Calculated properties

## WVSe4 (No. 187)
LDA results
electronic DOS in a window of about ±0.2 eV centered on the Fermi energy: 0.435 states/eV per atom
degree of spin polarisation around EF: -16.89 %
maximum spin magnetic moment on a single atom: 0.536 Bohr magnetons

## BaFe9Sn4 (No. 140)
GGA-PBE results
mean atomic volume: 16.8 Å3/atom